DFT results

Crystal; System; Functional; Stretched Ni-P bond length in the TS geometry (bond breaking) [Å]; Modulus of the imaginary harmonic frequency of the transition structure on a rigid slab [cm^-1]; q_ads(TS), net Bader charge [e]; ZPE correction to Ea,fwd [eV]
elementary step Ni(PF₃)₄* → Ni(PF₃)₃* + PF₃* on NiAl(110) (Al/Ni termination) precovered with 7.3 CH₃ per nm²; 1.64 nm² of surface per periodic cell; rev-vdW-DF2; 3.34; 39; -0.12; -0.06